Within DFT (PBEsol), F at the Σ13 (510)[001] symmetric tilt grain boundary in bcc Mo (one solute atom per 0.76 nm²) (remark: the same calculation in r2SCAN missed its lab check) is found to have an energy change on moving the solute from a substitutional site in bulk Mo to the most stable segregation site of -2.81 eV.